formula, case, theory, remark, initial-state In 1s core-level shift (CLS) from the mean In binding energy in the defect-free film [eV], initial-state chemical shift of the In 1s XPS binding energy from the same atom's defect-free value [eV]
"amorphous multicomponent oxide with In, Ga and Zn cations in a mole ratio of 2:1:1", "In atom (neighbours O at 2.07, 2.16, 2.22, 2.31 and 2.42 Å; H at 1.88 Å; nearest metal Zn at 3.01 Å; 1.88 Å from the defect) at an O vacancy holding two H (charge 0; as two H on metals; the missing O was bonded to 2 In and 2 Zn; nearest metals Zn at 2.0 Å, In at 2.1 Å, In at 2.2 Å, Zn at 2.5 Å and Zn at 3.4 Å)", DFT-r2SCAN, not checked against measurements; a learned potential made the glass; with the core hole its sign may differ, 0.41, -0.02
amorphous InGaZnO4 (cooled at 270 K/ps), "In atom (bonded to 6 O; to 5 O without the defect; 2.73 Å from the defect) at interstitial H (charge -1; as a hydroxyl; nearest metals In at 2.7 Å, In at 2.8 Å, Ga at 3.2 Å, In at 3.5 Å and Zn at 3.5 Å)", DFT-r2SCAN, "not checked against measurements; a learned potential made the glass; it may ionize in a larger cell; metals trap two of the electrons, and in HSE06 such forms are almost never as stable as charge +1; without the cell's charged background, about 0.2 eV higher per unit of positive charge; with the core hole its sign may differ", -0.11, -0.36
"amorphous multicomponent oxide with In, Ga and Zn cations in a mole ratio of 2:1:2", "In atom (bonded to 5 O; 3.91 Å from the defect) at an O vacancy (charge 0; the missing O was bonded to 1 In, 1 Ga and 2 Zn; nearest metals Zn at 1.5 Å, Ga at 1.7 Å, In at 1.9 Å, Zn at 2.6 Å and Zn at 3.6 Å)", DFT-r2SCAN, not checked against measurements; a learned potential made the glass; with the core hole its sign may differ, 0.05, -0.05
"amorphous multicomponent oxide with In, Ga and Zn cations in a mole ratio of 4:1:1", "In atom (bonded to 6 O; 2.66 Å from the defect) at interstitial H (charge +1; as a hydroxyl; nearest metals In at 2.7 Å, In at 2.7 Å, In at 2.8 Å, In at 3.0 Å and In at 3.1 Å)", DFT-r2SCAN, "not checked against measurements; a learned potential made the glass; the structure isn't a minimum in HSE06; includes a lasting rearrangement of the glass; without the cell's charged background, about 0.2 eV higher per unit of positive charge; with the core hole its sign may differ", 0.55, 0.26
amorphous In-Ga mixed oxide with a molar In-to-Ga ratio of 3:1, "In atom (bonded to 5 O; 2.70 Å from the defect) at interstitial H (charge +1; as a hydroxyl; nearest metals In at 2.4 Å, Ga at 2.6 Å, In at 2.7 Å, In at 2.9 Å and Ga at 3.2 Å)", DFT-r2SCAN, "not checked against measurements; a learned potential made the glass; without the cell's charged background, about 0.2 eV higher per unit of positive charge; with the core hole its sign may differ", 0.47, 0.27